Simulation summary

Crystal	Space group	Theory	Remark	Result	measured
CaTa2O6	P4/mmm	HSE06 hybrid DFT	-	calculated least direct gap 4.28 eV	-
copper gallium bromide (CuGaBr4)	P-42c, no. 112	HSE06+D3	-	calculated least direct gap 3.39 eV; density 4.52 g/cm³; energy above competing phases -35 meV/atom	-
ordered Rb0.25Li0.75Br	I-42m, no. 121	r2SCAN meta-GGA	-	calculated least direct gap 4.97 eV	-
rubidium silver nickel fluoride (RbAgNi2F6)	R32, no. 155	r2SCAN meta-GGA	-	calculated least direct gap 2.71 eV	-
AgCuIn2S4	I-4	HSE06 hybrid DFT	-	calculated least direct gap 1.32 eV; density 4.75 g/cm³; energy above competing phases 7 meV/atom	-
MgCaP2Se6	R3, no. 146	HSE06 hybrid DFT	-	calculated least direct gap 3.08 eV	-
SrNi3O6	C2/m	r2SCAN meta-GGA	-	calculated least direct gap 0.42 eV	-
Zn3LiBO5	C2221, no. 20	r2SCAN meta-GGA	-	calculated least direct gap 2.62 eV	-
Be2(BH4)F3	P21	r2SCAN+rVV10	-	calculated least direct gap 7.04 eV	-
magnesium hexafluorostannate	R-3, no. 148	DFT (PBE)	-	calculated least direct gap 4.97 eV	-
samarium gold oxide (Sm3AuO6)	P-1, no. 2	DFT (PBE)	4f levels left out	calculated least direct gap 1.88 eV	-
cesium scandium fluoride (CsScF4)	P4/mbm, no. 127	HSE06 hybrid DFT	-	calculated least direct gap 8.69 eV	-
K3LiGeO4	C2	r2SCAN meta-GGA	-	calculated least direct gap 4.01 eV	-
Ra2AcSbO6	Fm-3m	r2SCAN meta-GGA	-	calculated least direct gap 4.24 eV	-
InZnSbTe	Pmn21, no. 31	HSE06 hybrid DFT	-	calculated least direct gap 1.08 eV	-
CaSr2TeO6	Fm-3m, no. 225	r2SCANh	-	calculated least direct gap 5.33 eV; density 5.23 g/cm³; energy above competing phases 45 meV/atom	-
PbF2	P-62c	DFT (PBEsol)	-	calculated least direct gap 3.79 eV	PbF2 (cubic, Fm-3m): band gap 5.0 eV
Ca4Li2Si2O	I4/mmm, no. 139	r2SCAN meta-GGA	-	calculated least direct gap 0.20 eV	-
Li3TaTe4	P-43m	HSE06 hybrid DFT	-	calculated least direct gap 2.79 eV	-
potassium chromium oxide (K2CrO3)	Cmcm, no. 63	r2SCAN+U	-	calculated least direct gap 1.58 eV	-
barium mercury fluoride (BaHgF4)	I4/mcm, no. 140	HSE06 hybrid DFT	-	calculated least direct gap 4.31 eV	-
Li6NBr3	I4/m	HSE06 hybrid DFT	-	calculated least direct gap 3.58 eV	-
K3FeS4	Fmm2	DFT (PBE)	-	calculated least direct gap 0.16 eV	-
Cs2SnGeCl6	Fm-3m	HSE06 hybrid DFT	-	calculated least direct gap 1.48 eV; density 3.43 g/cm³; energy above competing phases 37 meV/atom	-
cesium scandium indium fluoride (Cs2ScInF6)	Fm-3m, no. 225	HSE06 hybrid DFT	-	calculated least direct gap 5.23 eV	-
InGa2Al2Sb5	C2	HSE06 hybrid DFT	-	calculated least direct gap 1.23 eV	-
magnesium cobalt oxide (MgCoO2)	Fd-3m, no. 227	r2SCAN+U	-	calculated least direct gap 2.94 eV	-
bismuth cadmium sulfide (Bi2CdS4)	C2/m, no. 12	HSE06 hybrid DFT	-	calculated least direct gap 2.14 eV	-
cesium mercury palladium chloride (Cs2HgPdCl6)	P4/mmm, no. 123	HSE06 hybrid DFT	-	calculated least direct gap 1.09 eV	-
Mn3GeO6	R3, no. 146	DFT (PBE)	-	calculated least direct gap 0.68 eV	-
Na2NiCoO4	P2/c	r2SCAN meta-GGA	-	calculated least direct gap 0.57 eV	-
KAs4O6N3	P6/mmm, no. 191	HSE06 hybrid DFT	-	calculated least direct gap 4.46 eV	-